Computed values

- Ti4AgCu3Al4 (Amm2, no. 38), neutral antisite Al on the Ti sublattice (next to 1 Ag, 5 Al, 6 Cu and 4 Ti), 36 atoms per supercell: r²SCAN density of states within about 0.4 eV of the Fermi energy 0.543 states/eV per atom, degree of spin polarisation around EF 0.26 %, largest local magnetic moment (spin contribution) 1.184 μ_B
- TiAl2 (Cmmm), In substituting for Ti, 1 in 12: r2SCAN+SOC density of states within about 0.4 eV of the Fermi energy 0.471 states/eV per atom